{"formula": "Ta4NbRe5", "sg": "R-3m", "case": "(10-10) surface", "xc": "r²SCAN", "specific surface energy [J/m²]": 3.6}
{"formula": "zircon scandium vanadate", "xc": "r2SCAN+U", "modulus of elasticity in shear [GPa]": 47, "Young modulus [GPa]": 129}
{"formula": "RuOF2", "sg": "Cc", "xc": "r²SCAN", "bulk elastic modulus [GPa]": 63}
{"formula": "orthorhombic Cu3Ga", "sg": "Pmmn, #59", "xc": "r²SCAN", "volumetric mass density [g/cm^3]": 8.91, "energy above the convex hull of competing phases [meV/atom]": -3, "energy of cohesion [eV/atom]": 3.73, "electronic density of states at the Fermi level N(E_F) [per eV per atom]": 0.30}